Simulation summary

formula & space group & case & functional & remark & result \\
\hline
In$_{3}$Nd$_{5}$Ca (10$\bar{1}$0) & P$\bar{6}$2m & - & the study of a molecule's splitting in DFT (r²SCAN, on a path from the gas that only a learned potential relaxed) & on the CaNdIn side of (10−10) & energy barrier for dissociating gaseous H$_{2}$ on the surface (r²SCAN) 0 eV \\
TaInMg$_{2}$O$_{6}$ & R3 & - & r²SCAN+U, scaled to measurement & - & Mn²⁺ emission energy (r2SCAN+U) 1.83 eV \\
Pd$_{2}$CaSi$_{2}$ & I4/mmm & - & r2SCAN & - & ρ$_{calc}$ 5.91 g/cm3; signed distance to the hull of all other phases (positive above) -47 meV atom⁻¹; cohesive energy 4.74 eV per atom; DOS at E$_{F}$ 0.51 per eV per atom \\
Ga$_{2}$Cr$_{3}$VC$_{2}$ (10$\bar{1}$1) & P3m1 & without spin polarization & r2SCAN & - & surface energy σ 2.15 J/m^2 \\
AlInZnO$_{4}$ (112) & Cmcm & - & r2SCAN & - & surface energy σ 1.19 J/m^2 \\
LaBa$_{3}$O$_{4}$ & C2/m & neutral O-site vacancy ($\mathrm{V_{O}}$) & r²SCAN with the RPA's correction & - & RPA-corrected E$_{f}$(V_O) 6.73 eV \\
Bi$_{2}$CdCa$_{2}$ & Cmc2$_{1}$ & - & r²SCAN+rVV10 & - & G-modulus 22 GPa; modulus of elasticity 54 GPa \\
MnMg$_{3}$Te$_{4}$ & Pmn2$_{1}$ & - & r²SCAN+rVV10 & - & compression modulus 40 GPa \\
TaPd5Au2 & I4/mmm & interstitial F & r2SCAN & - & interstitial fluorine binding energy 0.48 eV; relaxation volume of one F interstitial 17.0 Å3; difference in total cell magnetic moment (with minus without one interstitial F atom) 0.00 μ_B \\
MoSn$_{3}$Zn$_{4}$P$_{16}$O$_{48}$ & P1 & - & r2SCAN & - & formation energy from the elements -2.10 eV per atom \\
CaCdO2 & R-3m & - & r2SCAN & - & O$_{2}$ release energy 5.09 eV per molecule; weight fraction released as O$_{2}$ in the first step 4.3 % \\
Be$_{4}$CdTe$_{5}$ & I$\bar{4}$m2 & Na atom occupying a Cd lattice site ($\mathrm{Na_{Cd}}$) & the study of a defect (r²SCAN+rVV10, against HSE06's band edges) & - & defect formation energy E$_{f}$ (E$_{F}$ at midgap, most favorable chemical potentials) -0.06 eV \\